Simulation summary

lanthanum bismuth sulfide La4Bi2S9 (#62), (001) slab, S-terminated, with Bi beneath, from the bulk band edges by r²SCAN+rVV10 → ionization energy 5.03 eV
rubidium manganese oxide RbMnO2 (#2), (110) slab, Rb-terminated, with Rb and Rb beneath, from the bulk band edges by hybrid DFT (HSE06) → ionization energy 3.16 eV
MgZn4Se5 (P3m1), (10-10) surface, ending in Mg2Zn3Se5 over Zn5Se5, from the bulk band edges by hybrid DFT (HSE06) → ionization energy 6.20 eV
ordered SrZr0.25Ti0.75O3(100) surface (#123), Sr4O4-terminated, with ZrTi3O8 beneath, from the bulk band edges by DFT (r2SCAN) → ionization energy 4.02 eV